Simulation summary

| compound | space group | system | method | remark | result |
|---|---|---|---|---|---|
| monoclinic O2Zr | - | V_{O}–F_{O} pair, most favourable atomic arrangement for each defect charge | r2SCAN meta-GGA | not checked against measurements | lowest principal elastic dipole moment at charge -1 and EF = Ev (positive sign: defect expands the lattice) -1.4 eV; elastic dipole P_mid (intermediate eigenvalue, positive for outward expansion of the crystal), charge -1, EF = VBM 0.5 eV; largest principal value of the elastic dipole tensor in charge state -1 with the Fermi level at the VBM (positive for lattice expansion) 8.4 eV |
| C | Fd-3m | N on C's site, in its lowest form at each charge | HSE06 hybrid DFT | - | lowest principal elastic dipole moment at charge -1 and EF = Ev (positive sign: defect expands the lattice) -4.5 eV; elastic dipole P_mid (intermediate eigenvalue, positive for outward expansion of the crystal), charge -1, EF = VBM -4.5 eV; largest principal value of the elastic dipole tensor in charge state -1 with the Fermi level at the VBM (positive for lattice expansion) 29.7 eV |
| α-quartz O2Si | - | Y_{Si} defect, most favourable atomic arrangement for each defect charge | DD-r²SCAN | not checked against measurements | lowest principal elastic dipole moment at charge -1 and EF = Ev (positive sign: defect expands the lattice) 0.0 eV; elastic dipole P_mid (intermediate eigenvalue, positive for outward expansion of the crystal), charge -1, EF = VBM 6.3 eV; largest principal value of the elastic dipole tensor in charge state -1 with the Fermi level at the VBM (positive for lattice expansion) 15.1 eV |
| θ-Al2Cu | - | Re_{Cu} defect | GGA-PBEsol | not checked against measurements | algebraically smallest eigenvalue of Pij, the elastic dipole tensor (positive if the crystal expands) 3.4 eV; P2, elastic dipole tensor eigenvalue with P1 ≤ P2 ≤ P3 (positive for expansion) 4.9 eV; largest principal value of the elastic dipole tensor (positive for lattice expansion) 4.9 eV |
| 4H-SiC | P63mc | interstitial Cr, in the lowest form on its migration path | GGA-PBEsol | the supercell may bias an open shell's anisotropy; not checked against measurements | algebraically smallest eigenvalue of Pij, the elastic dipole tensor, in the 0 charge state (positive if the crystal expands) 0.7 eV; second-largest principal component of the elastic dipole tensor for charge state 0 (positive if the defect expands the lattice) 13.8 eV; maximum eigenvalue of the elastic dipole tensor Pij for q = 0 (positive = expansive) 13.8 eV |
| A-La2O3 | - | Zn_{La} defect, most favourable atomic arrangement for each defect charge | DD-r²SCAN | not checked against measurements | lowest principal elastic dipole moment at charge -1 and EF = Ev (positive sign: defect expands the lattice) -5.7 eV; elastic dipole P_mid (intermediate eigenvalue, positive for outward expansion of the crystal), charge -1, EF = VBM -5.7 eV; largest principal value of the elastic dipole tensor in charge state -1 with the Fermi level at the VBM (positive for lattice expansion) 0.1 eV |
| rutile GeO2 | P42/mnm | Zn on Ge's site, in its lowest form at each charge | DD-r²SCAN | the supercell may bias an open shell's anisotropy; not checked against measurements | lowest principal elastic dipole moment at charge -1 and EF = Ev (positive sign: defect expands the lattice) 5.5 eV; elastic dipole P_mid (intermediate eigenvalue, positive for outward expansion of the crystal), charge -1, EF = VBM 6.5 eV; largest principal value of the elastic dipole tensor in charge state -1 with the Fermi level at the VBM (positive for lattice expansion) 13.7 eV |
| bixbyite In2O3 | Ia-3 | Be on In's site next to a vacancy of In, in the lowest form on its migration path | r2SCAN meta-GGA | the pair may not be bound; a rival form or path lies close; not checked against measurements | lowest principal elastic dipole moment at charge -4 and EF = Ev (positive sign: defect expands the lattice) 1.0 eV; elastic dipole P_mid (intermediate eigenvalue, positive for outward expansion of the crystal), charge -4, EF = VBM 5.3 eV; largest principal value of the elastic dipole tensor in charge state -4 with the Fermi level at the VBM (positive for lattice expansion) 8.9 eV |
| Ge-I | - | V_{Ge}–Te_{Ge} pair, ground-state configuration along the migration path | GGA-PBEsol | the same calculation in r2SCAN missed its lab check | lowest principal elastic dipole moment at charge -2 and EF = Ev (positive sign: defect expands the lattice) -4.4 eV; elastic dipole P_mid (intermediate eigenvalue, positive for outward expansion of the crystal), charge -2, EF = VBM -4.1 eV; largest principal value of the elastic dipole tensor in charge state -2 with the Fermi level at the VBM (positive for lattice expansion) -4.1 eV |
| C54-Si2Ti | - | Al_{Si} defect | RPBE | not checked against measurements | algebraically smallest eigenvalue of Pij, the elastic dipole tensor (positive if the crystal expands) 2.0 eV; P2, elastic dipole tensor eigenvalue with P1 ≤ P2 ≤ P3 (positive for expansion) 3.2 eV; largest principal value of the elastic dipole tensor (positive for lattice expansion) 4.8 eV |
| monoclinic HfO2 | P21/c | Lu on Hf's site, in its lowest form at each charge | DD-r²SCAN | not checked against measurements | lowest principal elastic dipole moment at charge -1 and EF = Ev (positive sign: defect expands the lattice) 5.2 eV; elastic dipole P_mid (intermediate eigenvalue, positive for outward expansion of the crystal), charge -1, EF = VBM 6.5 eV; largest principal value of the elastic dipole tensor in charge state -1 with the Fermi level at the VBM (positive for lattice expansion) 10.9 eV |
| cubic BN | - | Co_{i} defect, ground-state configuration along the migration path | GGA-PBEsol | a rival form or path lies close; not checked against measurements | algebraically smallest eigenvalue of Pij, the elastic dipole tensor, in the 0 charge state (positive if the crystal expands) 17.3 eV; second-largest principal component of the elastic dipole tensor for charge state 0 (positive if the defect expands the lattice) 48.8 eV; maximum eigenvalue of the elastic dipole tensor Pij for q = 0 (positive = expansive) 48.8 eV |
| w-AlN | - | O_{N}–Hf_{Al} pair, most favourable atomic arrangement for each defect charge | DD-r²SCAN | not checked against measurements | lowest principal elastic dipole moment at charge +1 and EF = Ev (positive sign: defect expands the lattice) 7.9 eV; elastic dipole P_mid (intermediate eigenvalue, positive for outward expansion of the crystal), charge +1, EF = VBM 10.0 eV; largest principal value of the elastic dipole tensor in charge state +1 with the Fermi level at the VBM (positive for lattice expansion) 15.7 eV |
| c-Si | - | C_{Si}–As_{Si} pair, most favourable atomic arrangement for each defect charge | r2SCAN meta-GGA | the pair may not be bound | lowest principal elastic dipole moment at charge +1 and EF = Ev (positive sign: defect expands the lattice) -12.9 eV; elastic dipole P_mid (intermediate eigenvalue, positive for outward expansion of the crystal), charge +1, EF = VBM -12.9 eV; largest principal value of the elastic dipole tensor in charge state +1 with the Fermi level at the VBM (positive for lattice expansion) -11.4 eV |
| β-Ga2O3 | C2/m | Zr on Ga's site, in its lowest form at each charge | r2SCAN meta-GGA | not checked against measurements | lowest principal elastic dipole moment at charge +1 and EF = Ev (positive sign: defect expands the lattice) 8.2 eV; elastic dipole P_mid (intermediate eigenvalue, positive for outward expansion of the crystal), charge +1, EF = VBM 9.3 eV; largest principal value of the elastic dipole tensor in charge state +1 with the Fermi level at the VBM (positive for lattice expansion) 11.1 eV |
| CuAu-I ordered InGaAs2 | P-4m2 | Si on In's site next to a vacancy of Ga, an ordered alloy, in its lowest form at each charge | DD-r²SCAN | not checked against measurements | algebraically smallest eigenvalue of Pij, the elastic dipole tensor, in the 0 charge state (positive if the crystal expands) -14.8 eV; second-largest principal component of the elastic dipole tensor for charge state 0 (positive if the defect expands the lattice) -11.6 eV; maximum eigenvalue of the elastic dipole tensor Pij for q = 0 (positive = expansive) -5.6 eV |
| zincblende GeSi | - | N_{i} defect, atomically ordered alloy, minimum-energy site along the migration pathway | HSE06 hybrid DFT | not checked against measurements | lowest principal elastic dipole moment at charge -1 and EF = Ev (positive sign: defect expands the lattice) -0.4 eV; elastic dipole P_mid (intermediate eigenvalue, positive for outward expansion of the crystal), charge -1, EF = VBM 2.1 eV; largest principal value of the elastic dipole tensor in charge state -1 with the Fermi level at the VBM (positive for lattice expansion) 9.2 eV |
| N2OSi2 | Cmc2_1, orthorhombic | Li_{i} defect, ground-state configuration along the migration path | HSE06 hybrid DFT | not checked against measurements | lowest principal elastic dipole moment at charge +1 and EF = Ev (positive sign: defect expands the lattice) -6.8 eV; elastic dipole P_mid (intermediate eigenvalue, positive for outward expansion of the crystal), charge +1, EF = VBM -6.1 eV; largest principal value of the elastic dipole tensor in charge state +1 with the Fermi level at the VBM (positive for lattice expansion) -5.5 eV |
| GaInO4Zn | P2/m, monoclinic | As_{i} defect, ordered cations, minimum-energy point on the diffusion path | HSE06 hybrid DFT | a rival form or path lies close; not checked against measurements | lowest principal elastic dipole moment at charge +3 and EF = Ev (positive sign: defect expands the lattice) 14.0 eV; elastic dipole P_mid (intermediate eigenvalue, positive for outward expansion of the crystal), charge +3, EF = VBM 23.3 eV; largest principal value of the elastic dipole tensor in charge state +3 with the Fermi level at the VBM (positive for lattice expansion) 47.5 eV |
| HfZrO4 | Pc | Mn on Hf's site, an ordered alloy, in its lowest form at each charge | r2SCAN meta-GGA | the supercell may bias an open shell's anisotropy; not checked against measurements | lowest principal elastic dipole moment at charge -1 and EF = Ev (positive sign: defect expands the lattice) -7.2 eV; elastic dipole P_mid (intermediate eigenvalue, positive for outward expansion of the crystal), charge -1, EF = VBM -4.0 eV; largest principal value of the elastic dipole tensor in charge state -1 with the Fermi level at the VBM (positive for lattice expansion) 3.8 eV |
| α-Al2O3 | - | V_{O}–F_{O} pair, ground-state configuration along the migration path | HSE06 hybrid DFT | a rival form or path lies close; not checked against measurements | lowest principal elastic dipole moment at charge +1 and EF = Ev (positive sign: defect expands the lattice) -5.0 eV; elastic dipole P_mid (intermediate eigenvalue, positive for outward expansion of the crystal), charge +1, EF = VBM -1.8 eV; largest principal value of the elastic dipole tensor in charge state +1 with the Fermi level at the VBM (positive for lattice expansion) 5.7 eV |
| MnP-type NiSi | Pnma, orthorhombic | W_{Ni} defect | GGA-PBEsol | not checked against measurements | algebraically smallest eigenvalue of Pij, the elastic dipole tensor (positive if the crystal expands) 7.1 eV; P2, elastic dipole tensor eigenvalue with P1 ≤ P2 ≤ P3 (positive for expansion) 9.9 eV; largest principal value of the elastic dipole tensor (positive for lattice expansion) 12.5 eV |
| wurtzite BeO | P6_3mc, hexagonal | V_{O} defect, most favourable atomic arrangement for each defect charge | DD-r²SCAN | not checked against measurements | lowest principal elastic dipole moment at charge +2 and EF = Ev (positive sign: defect expands the lattice) 5.1 eV; elastic dipole P_mid (intermediate eigenvalue, positive for outward expansion of the crystal), charge +2, EF = VBM 5.1 eV; largest principal value of the elastic dipole tensor in charge state +2 with the Fermi level at the VBM (positive for lattice expansion) 14.0 eV |
| β-N4Si3 | P6_3/m, hexagonal | V_{N}–Mg_{Si} pair, most favourable atomic arrangement for each defect charge | r2SCAN meta-GGA | not checked against measurements | lowest principal elastic dipole moment at charge -1 and EF = Ev (positive sign: defect expands the lattice) -1.3 eV; elastic dipole P_mid (intermediate eigenvalue, positive for outward expansion of the crystal), charge -1, EF = VBM 6.9 eV; largest principal value of the elastic dipole tensor in charge state -1 with the Fermi level at the VBM (positive for lattice expansion) 11.5 eV |